compound & system & functional & remark & mean length of the stretching bonds [Å] \\
\hline
a-SiO2 terminated by OH at an areal density of 4.1 nm⁻² & band of the symmetric C-H stretch of CH2 bonded to two C (mixed with the symmetric C-H stretch of CH3 bonded to O; one mode per cell) at the reacting site after the step O-H* + Si(nPr)(OMe)3 → O-Si(nPr)(OMe)2* + MeOH, A_cell = 1.5 nm² & rev-vdW-DF2 & one small patch, and a learned potential made the glass; the product may have lower forms & 1.105 \\
H/Si(100)-(2×1) at 1 ML coverage (one H on each dimerized Si) & band of the Si-H stretch of SiH bonded to three Si (one mode per cell) at the reacting site before the step Si-H* + Hf(NEtMe)4 → Si-NEtMe* + HfH(NEtMe)3, A_cell = 1.2 nm² & PBEsol & - & 1.506 \\